First-principles data

With r2SCAN+rVV10, we obtain for Si$_{58}$C$_{42}$ glass (ρ = 2.481 g/cm³) (remark: a learned potential made the glass) a Cahill-Watson-Pohl minimum thermal conductivity at T = 300 K of 1.4 W m-1 K-1, a high-temperature amorphous limit of thermal conductivity (Cahill–Pohl) of 2.0 W m-1 K-1, a compressional wave velocity of 9.10 km s⁻¹ and a shear wave velocity of 5.81 km s⁻¹.

Calculations on 30CaO·10Al$_2$O$_3$·60SiO$_2$ glass with r2SCAN+rVV10 (remark: a learned potential made the glass) yield a Cahill-Watson-Pohl minimum thermal conductivity at T = 300 K of 1.1 W m-1 K-1, a high-temperature amorphous limit of thermal conductivity (Cahill–Pohl) of 1.3 W m-1 K-1, a compressional wave velocity of 5.99 km s⁻¹ and a shear wave velocity of 3.38 km s⁻¹.

With r2SCAN+rVV10, we obtain for Ge$_{19}$Sb$_{49}$S$_{32}$ glass (at.%) (remark: a learned potential made the glass; its conductivities tend to be high) a Cahill-Watson-Pohl minimum thermal conductivity at T = 300 K of 0.35 W m-1 K-1, a high-temperature amorphous limit of thermal conductivity (Cahill–Pohl) of 0.36 W m-1 K-1, a compressional wave velocity of 2.83 km s⁻¹ and a shear wave velocity of 1.59 km s⁻¹.

With r2SCAN+rVV10, we obtain for (Ta$_2$O$_5$)$_{0.89}$(La$_2$O$_3$)$_{0.11}$ glass (remark: a learned potential made the glass) a Cahill-Watson-Pohl minimum thermal conductivity at T = 300 K of 0.73 W m-1 K-1, a high-temperature amorphous limit of thermal conductivity (Cahill–Pohl) of 0.78 W m-1 K-1, a compressional wave velocity of 4.02 km s⁻¹ and a shear wave velocity of 2.12 km s⁻¹.